Computed values

| formula | symmetry | case | theory | remark | result |
|---|---|---|---|---|---|
| the gas-phase reaction TiCp(OMe)3 + H2O → Ti(OH)(OMe)3 + CpH | - | - | transition-state theory on PBE0-D3(BJ) | not checked against measurements; the barrier from the reactants' complex may be much higher | log10 of the pseudo-first-order rate constant in s⁻¹ at 100 Pa of co-reactant and 200 °C -6.2; log10 of the pseudo-first-order rate constant in s⁻¹ at 100 Pa of co-reactant and 300 °C -4.7; log10 of the pseudo-first-order rate constant in s⁻¹ at 100 Pa of co-reactant and 400 °C -3.7 |
| Er-doped m-Hf0.5Zr0.5O2 (P21/c), 18.8 cat% Er, with 4.69% compensating O vacancies | - | stress-free, one quasi-random Hf13Zr13Er6O61 cell | PBEsol | not checked against measurements; the polar phase is strongly distorted; a more distorted form of the stress-free polar phase is lower | total energy relative to the ferroelectric orthorhombic phase (Pca21) -25.8 meV per formula unit |
| (001)-oriented polar orthorhombic ZrO2 (space group Pca2_1) between short-circuited molybdenum-terminated MoN(0001) electrodes | - | 8 cation planes thick, NiAs-type MoN strained to fit the film, abrupt single-domain model, polarization counted from cubic fluorite | LDA on r²SCAN+rVV10 geometries | not checked against measurements; the electrode is strained by up to 7.6% | Ez in the film (+z along the out-of-plane polarization) 3.8 MV/cm |
| the reaction CHCOH* → CCOH* + H* on Ru(10-11) | - | - | harmonic transition-state theory on optB88-vdW//rev-vdW-DF2 | the same calculation in rev-vdW-DF2 missed its lab check on barriers | log₁₀ of the forward rate constant kf (s⁻¹) at 200 °C 6.1; log₁₀ of the forward rate constant kf (s⁻¹) at 300 °C 7.4; log₁₀ of the forward rate constant kf (s⁻¹) at 400 °C 8.3; log10 of the reverse rate constant in s⁻¹ at 300 °C, per site at unit coverages 6.1; log10 of the reactive uptake coefficient per gas-surface collision at T = 300 °C 0.0 |
| dissociative electron attachment to gas-phase CrOCl4 yielding CrCl4⁻ + O | - | - | r²SCAN-D4//ωB97X-D3(BJ) | not checked against measurements | 0 K thermochemical threshold energy -1.10 eV |
| W(110) (clean surface) | - | reaction [C2H5O]* + HfCp2Me2 → Me* + [C2H5O]Hf(C5H5)2Me (HfCp2Me2 = bis(cyclopentadienyl)dimethylhafnium) at a full inhibitor layer of ethanol (bound by EtOH → C2H5O* + ½ H2; 6.7 per nm²), less one molecule per cell,, 1.48 nm² cell | optB88-vdW//r²SCAN+rVV10 | not checked against measurements; the reference layer relaxed to a lower form | energy of the adsorbed products relative to the separated reactants -0.79 eV |
| 4H-SiC | P63mc | B on C's site, 4H polytype, charge 0, spin 1/2, on the quasi-cubic site of C, about C1 symmetry, nucleus: C with 4 Si at 1.87 to 1.90 Å, 3.15 Å from the atom with the most spin | HSE06 | - | ¹³C Fermi contact term a 2.35 MHz; anisotropic ¹³C HFC A_aniso (A∥ = A_iso + 2A_aniso) 2.77 MHz; integrated spin magnetization in the atom's Voronoi volume 0.022 electrons; s-orbital spin population in the atom's PAW sphere 0.001 electrons; spin-up minus spin-down p occupation in the atom's PAW sphere 0.014 electrons |
| vapor-phase conversion of Ir(CH2CHCH2)(CO)3 into Ir(CH2CHCH2)(SiH2Cl)Cl(CO)3 via SiH2Cl2 oxidative addition | - | - | transition-state theory with Eckart tunneling on r²SCAN-D4//ωB97X-D3(BJ) | the same calculation in ωB97M-V missed its lab check on rates; may be far slower at low pressure | log10 of the high-pressure-limit rate constant (cm³ molecule⁻¹ s⁻¹) at 100 °C -31.3; log10 of the high-pressure-limit rate constant (cm³ molecule⁻¹ s⁻¹) at 200 °C -27.8; log10 of the high-pressure-limit rate constant (cm³ molecule⁻¹ s⁻¹) at 300 °C -25.6; log10 of the high-pressure-limit rate constant (cm³ molecule⁻¹ s⁻¹) at 400 °C -24.0 |
| GaN | - | O-vacancy pair (O_N–V_Ga), charge 0, spin 1, about Cs symmetry, nucleus: Ga with 4 N at 1.88 to 1.99 Å, 4.68 Å from the atom with the most spin | HSE06 | the ground state is unsure; the isotropic part lacks core polarization | ⁶⁹Ga isotropic hyperfine coupling -9.27 MHz; dipolar hyperfine coupling T(⁶⁹Ga) (A∥ = A_iso + 2T) 0.66 MHz |
| H-covered Si(001)-2×1 | - | reaction H* + H* → H2(g) (recombinative desorption) at facing atoms of two dimer rows (Si-H and Ge-H), 2.36 nm² cell | transition-state theory on r²SCAN+rVV10 | this method missed its lab check on barriers; the path was followed in a higher electronic state | log₁₀ of the first-order rate constant for barrier crossing at 400 °C, in s⁻¹ -3.5; log₁₀ of the first-order rate constant for barrier crossing at 600 °C, in s⁻¹ 0.4; log₁₀ of the first-order rate constant for barrier crossing at 800 °C, in s⁻¹ 2.8; log₁₀ of the first-order rate constant for barrier crossing at 1000 °C, in s⁻¹ 4.4 |
| gaseous C7F8⁻ | - | doublet, anion of: octafluorotoluene | ωB97X-D3(BJ) | - | ZPE correction 1.676 eV |
| the aqueous equilibrium [Al(H2O)6]³⁺ + Br⁻ ⇌ [AlBr(H2O)5]²⁺ + H2O | - | - | ωB97M-V/SMD//B3LYP-D4 with 12 explicit outer waters | this method missed its lab check; the method's mean absolute error on like measurements is 1.8 log units | log₁₀ K_bind (25 °C) -6.9; standard Gibbs free energy of reaction at 25 °C 39.4 kJ/mol |
| polar orthorhombic (Pca21) HfO2 with Bi on 6.25% of the cation sites and compensating vacancies on 1.56% of the O sites | - | stress-free, one quasi-random Hf30Bi2O63 cell, single domain, axis 1 the long one and 3 along the polarization as counted from fluorite | PBEsol | not checked against measurements | d33 -1.8 pm/V; d31 -3.4 pm/V; d32 -2.2 pm/V; d15 -3.6 pm/V; d24 7.3 pm/V; d33,f (clamped film, along c) -3.55 pm/V |
| ionizing collision of an electron with a free C2F3I molecule producing C2F3 + I⁺ + 2e | - | parent molecule: trifluoroiodoethylene | B2GP-PLYP-D3(BJ)//ωB97X-D3(BJ) | this method's mean absolute error is over its lab check's limit | 0 K thermochemical threshold energy 13.14 eV |
| the reaction cod* → cyclo[CH2CH2CHCHCH2CHCHCH]* + H* on Si-terminated PtSi(011) (axes b < a < c) | - | cod: 1,5-cyclooctadiene | harmonic transition-state theory on RPBE//rev-vdW-DF2 | the surface itself rearranges | log10 of the reverse rate constant in s⁻¹ at 300 °C, per site at unit coverages 0.7 |
| aluminum on the gallium site near the interface of a-SiO2 on a-InGaZnO4 | - | 0.3 Å into the amorphous InGaZnO4 from interface 1 | HSE06 | one site in one model; shallow levels aren't counted | charge state stable throughout the band gap of amorphous InGaZnO4 0.00 e |